Task: estimate the r²SCAN result for tantalum dissolved at low concentration in β-Sn (I4$_{1}$/amd) (remark: it replaces Sn).
Answer: solution energy relative to the elemental solute 2.06 eV, volume change of the host lattice -5.7 Å³ per solute atom and strongest impurity–vacancy binding energy (vacancy on a neighbouring site) -0.09 eV

Q: What does r²SCAN give for titanium dissolved at low concentration in Mn$_{2}$Ge (manganese germanide) (P6$_{3}$/mmc) (remark: it replaces Mn; with a chemical potential of -0.09 eV for the replaced atom)?
A: The solution energy relative to the elemental solute is -0.89 eV.